Calculated properties

| Crystal | Symmetry | System | Functional | Remark | Surface formation energy [J m⁻²] |
|---|---|---|---|---|---|
| TaCo$_{3}$ intermetallic | I4/mmm | (100) surface plane, film thickness 7.2 Å | r²SCAN | doubtful | 2.45 |
| ScGaN$_{2}$ (scandium gallium nitride) | Cm | (010) surface plane, film thickness 8.4 Å | GGA-PBEsol | - | 1.44 |
| RbHg$_{2}$InTe$_{4}$ (rubidium mercury indium telluride) | I222 | (010) surface plane, film thickness 8.8 Å | r²SCAN | - | 0.11 |
| Ag$_{5}$Cu intermetallic | P4/mmm | (110) surface plane, film thickness 4.0 Å | r²SCAN | - | 1.09 |
| BeO (beryllium oxide) | P6$_{3}$/m | (0001) surface plane, film thickness 5.5 Å | HSE | - | 1.24 |
| Ga$_{2}$Al$_{3}$ intermetallic | R-3m | (10-11) surface plane, film thickness 10.0 Å | r2SCAN+SOC | doubtful: it includes the strain energy of another functional's geometry | 0.75 |
| Ni$_{2}$AgSn intermetallic | Ama2 | (100) surface plane, film thickness 8.8 Å | r²SCAN | - | 0.99 |
| Ir$_{3}$Ge (iridium germanide) | I4/mcm | (101) surface plane, film thickness 4.4 Å | r²SCAN | - | 2.01 |